First-principles data

GGA-PBEsol run on Sr₂TiSnO₆ (#123) finished: average volume per atom = 12.6 Å3/atom
GGA-PBEsol run on MgGeZn₂O₄ (#46) finished: direction-averaged hole mass m_h (harmonic mean) = 2.224 m_0
GGA-PBEsol run on MoCoNiSi₆ (#107) finished: DOS within ~0.2 eV of E_F = 0.320 states/eV per atom
PBE+D4 run on water (#20) (remark: doubtful: it includes the strain energy of another functional's geometry) finished: heat of formation = -1.04 eV atom⁻¹ [measured: H2O (ice, P63/mmc): formation enthalpy -1.009 eV/atom (298 K)]
GGA-PBEsol run on Al4TeSeS2, sheet (remark: doubtful) finished: valence band maximum below the vacuum level = 5.30 eV
GGA-PBE run on LiCa₂GaO₄ (#123) finished: density = 3.720 g cm⁻³, average nearest-neighbor distance = 2.064 Å, unit-cell parameter a = 3.901 Å, unit cell dimension c = 6.477 Å, average nearest-neighbor distance at the 4-coordinate Ga site = 1.951 Å
EAM (force field) run on Fe₄PtPdNi₂ (#25), (100) plane strained biaxially by -3% finished: average volume per atom = 11.9 Å3/atom
HSE run on ordered Mg₀.₂Zn₀.₈S₀.₆Se₀.₄ (#160) finished: calculated band gap = 2.89 eV